Calculated properties

[r2SCAN] YGeTaO6 [P42nm]: single-crystal elastic constant C13 = 134.7 GPa, single-crystal elastic constant C33 = 466.7 GPa, single-crystal elastic constant C44 = 77.90 GPa, isotropic Poisson ratio (VRH) = 0.299, longitudinal acoustic velocity (polycrystalline average) = 7.089 km s⁻¹, polycrystalline transverse sound velocity = 3.794 km s⁻¹
[HSE06+D3] Bi2OS2 [P4/nmm], at 4 gigapascals: volume strain εV = -5.274 %
[r2SCAN] Mg3Sn2S3Te2 [R3m]: hole conductivity effective mass (directional harmonic mean) = 0.425 m₀
[PBEsol] CrRuFe2P4 [Pm]: atomic volume = 12 Å³ per atom